DFT results

formula  space group  theory  formation enthalpy [eV/atom]
Tl2CeTmSe4 (thallium cerium thulium selenide)  P2/m  r2SCAN+rVV10  -1.58